* Zn2ScSbO6 (R3, rhombohedral): DFT (r2SCAN) modulus of rigidity (G) 84 GPa, elastic modulus 219 GPa